{"formula": "Cl₄NaOTa", "sg": "C2", "xc": "HSE06+D3(BJ)", "calculated band gap [eV]": 4.1}
{"formula": "Mg2Zn3SSe4", "sg": "R3m", "case": "-1.6% biaxial strain in the (10-10) plane", "xc": "r²SCAN", "energy relative to the unstrained cell [meV/atom]": 3.933, "mean in-plane stress, positive in tension [GPa]": -1.697}